First-principles data

Q: What does DD-PBE0 on HSE06 geometries give for Mn on Ga's site next to interstitial F in wurtzite GaN (P63mc) (charge +1, spin 1, about Cs symmetry, nucleus: Ga with 4 N at 1.93 to 2.01 Å, 3.24 Å from the atom with the most spin, mean of 2 alike) (remark: may be spin-contaminated)?
A: The quadrupole coupling eQVzz/h of ⁶⁹Ga is 18.1 MHz and the net spin on the atom (in its Voronoi cell) is 0.008 electrons.